First-principles data

Formula; Symmetry; System; Functional; Remark; Result
Ru4Rh3; No. 176; (0001) facet, 8.5-Å-thick slab; HSE12; -; mean density of states in a window of roughly ±0.2 eV centred on EF 0.711 states/eV per atom
Cd4As3P5; No. 1; -; r2SCAN; -; ΔHf -0.16 eV per atom
CaMgLaAg; No. 99; neutral vacancy on the lanthanum sublattice (V_La), simulation box of 32 atoms; HSE06; -; mean density of states in a window of roughly ±0.4 eV centred on EF 0.657 states/eV per atom
full-Heusler VRu2Ga; -; manganese substituting for ruthenium (Mn_Ru), on 1 of 16 sublattice sites; HSE06; -; energy of substitution 2.57 eV
VPd; No. 62; -; vdW-DF3-opt2; -; average volume per atom 13.9 Å^3/atom
La2AgBi; P4/mmm; neutral Ag-on-Bi antisite, 32-atom cell, from the pure elements; r2SCAN+SOC; doubtful: it includes the strain energy of another functional's geometry; E_f 1.82 eV
Ga2Al3O8; No. 12; (100) facet, 13.5-Å-thick slab; r2SCAN; -; mean density of states in a window of roughly ±0.2 eV centred on EF 0.559 states/eV per atom
infinite-layer SrCuO2; -; barium substituting for strontium (Ba_Sr), on 1 of 8 sublattice sites; AM05; -; mean density of states in a window of roughly ±0.4 eV centred on EF 0.286 states/eV per atom
HfCoSi; No. 62; -; HSE06; -; mean density of states in a window of roughly ±0.4 eV centred on EF 0.493 states/eV per atom
YInSe3; No. 11; (010) facet, 14.5-Å-thick slab; PBEsol; -; electron affinity (EA) 3.75 eV
Cd2Zn3SSe4; C2; (100) surface, 18.2 Å film; r2SCAN+D4; doubtful: it includes the strain energy of another functional's geometry; surface energy γ 0.85 J/m^2
Mg2PtS4; No. 74; -; MACE-MPA-0 (machine-learned potential); -; average volume per atom 20.7 Å^3/atom
ZnNiGaO4; No. 74; mercury substituting for zinc (Hg_Zn), on 1 of 4 sublattice sites; r2SCAN+rVV10; -; "mean density of states in a window of roughly ±0.4 eV centred on EF 0.181 states/eV per atom; spin polarization ratio near the Fermi energy 99.24 %; total magnetization of the cell 4 Bohr magnetons; highest spin magnetic moment among all atomic sites 1.185 Bohr magnetons"
Fr2WOCl5; I4mm; -; r2SCAN+rVV10; -; mean density of states in a window of roughly ±0.4 eV centred on EF 0.290 states/eV per atom
Mg4NiAu2; No. 166; -; r2SCAN; -; mean density of states in a window of roughly ±0.2 eV centred on EF 0.340 states/eV per atom
Pt3Se4Te2; -; sheet; TM; doubtful; ionization potential 5.04 eV
Zr2GeSiO8; No. 10; -; GW (G₀W₀@HSE06); -; theoretical bandgap energy 3.79 eV
Mg8SiSn3; No. 221; (111) facet, 7.7-Å-thick slab; PET-OMat-S (machine-learned potential); -; surface energy γ 0.45 J/m^2
SrBiBS4; No. 12; (110) facet, 11.2-Å-thick slab; r2SCAN+D3(BJ)-ATM+SOC; -; electron affinity (EA) 3.68 eV
V2Au3; No. 129; (110) facet, 9.3-Å-thick slab; r2SCAN; "not the ground state; doubtful"; theoretical bandgap energy 0.00 eV
WPd3; I4/mmm; (100) surface, 5.8 Å film; PBEsol; -; mean density of states in a window of roughly ±0.2 eV centred on EF 1.113 states/eV per atom
NbPd12Sn3; No. 123; neutral vacancy on the palladium sublattice (V_Pd) (site 4 of 5), simulation box of 32 atoms; OFR2; -; mean density of states in a window of roughly ±0.4 eV centred on EF 0.408 states/eV per atom
Ga3PAs2; Cmc21; (010) surface, 10.2 Å film; HSE12; -; theoretical bandgap energy 1.96 eV
In3Se4; No. 12; (110) facet, 11.4-Å-thick slab; PET-OMat-S (machine-learned potential); -; surface energy γ 0.12 J/m^2